Simulation summary

Formula; Symmetry; System; Method; Remark; Energy of formation [eV per atom]; lab value
Ba3Ga3Si2VO14; P321; -; PBE; doubtful: it includes the strain energy of another functional's geometry; -2.52; -
PbCdCs2F6; Fm-3m; -; LDA; -; -2.79; -
SiBC; P-6m2; -; PET-OMat-S (machine-learned potential); -; 0.47; -
CdSn2SeTe2; P3m1; -; r2SCAN; -; -0.35; -
NbLaSr2O6; P4/mmm; -; r2SCAN+rVV10; doubtful: it includes the strain energy of another functional's geometry; -3.02; -
IrP2; P21/c; -; PET-OMat-S+D3(BJ) (machine-learned potential); -; -0.78; -
CdGe4S5; I4/mmm; -; vdW-DF-C09; -; -0.60; -
Hg10FeBa3; Pmm2; -; PBE; -; -0.29; -
SnNiCuAu; F-43m; -; PBEsol; -; 0.05; -
ordered GeS0.5Se0.5; Amm2; -; LDA; doubtful: it includes the strain energy of another functional's geometry; -0.28; -
GeBiInTe4; I-4m2; -; PBEsol; -; -0.07; -
A15 V3Ge; -; -; r2SCAN; -; -0.38; formation enthalpy -141.2 kJ/mol, or -0.3659 eV/atom (cubic, 298 K)
MoHfSe3Te; P3m1; -; LDA; doubtful: it includes the strain energy of another functional's geometry; -0.72; -
HfPtZr2Te8; -; sheet; PET-OMat-S (machine-learned potential); -; -0.67; -
ordered W0.5Mo0.5Te2; Pm; -; r2SCAN+rVV10+SOC; doubtful: it includes the strain energy of another functional's geometry; -0.17; -
ZrTiTaN3; P-3m1; P-3m1 order with 33% unlike pairs; PET-MAD-S 1.6 (machine-learned potential); -; -1.64; -
HgNa4Sb2; R-3m; -; r2SCAN; -; -0.48; -
HfAl2SrO6; R32; -; LDA; doubtful: it includes the strain energy of another functional's geometry; -3.54; -
Sc4Y3N7; C2/m; -; PET-OMat-S (machine-learned potential); -; -1.84; -
AlY3Sc2N6; P2/m; -; vdW-DF; doubtful: it includes the strain energy of another functional's geometry; -1.86; -
ordered Ga0.25Sc0.75N; P-43m; -; r2SCAN; -; -1.48; -
NbW2GeSi5; I4mm; -; RPBE; doubtful: it includes the strain energy of another functional's geometry; -0.28; -
Sn2GeSiO8; Cmm2; -; PBE; doubtful: it includes the strain energy of another functional's geometry; -1.69; -
Cu5Co6Ru3; P3m1; -; PET-OMat-S (machine-learned potential); -; 0.14; -
Fe2VTi; P4/mmm; -; PBE; doubtful: it includes the strain energy of another functional's geometry; -0.24; -
K2CuSb; Cmcm; -; PET-OMAD-S (machine-learned potential); -; -0.28; -
Cu3AgO2; R-3m; -; r2SCAN+rVV10; -; -0.43; -
Hf2CN; Cm; -; r2SCAN; doubtful: it includes the strain energy of another functional's geometry; -1.38; -
SnNi2LaSi; I4mm; -; PBE; -; -0.64; -
Li8SrCdB4O12; P2/m; -; PBE+D3(BJ); doubtful: it includes the strain energy of another functional's geometry; -2.35; -
TaAgK2S4; Fddd; -; PBE; -; -1.04; -
SnZnO2; P4mm; -; PBE+D3(BJ); -; -1.11; -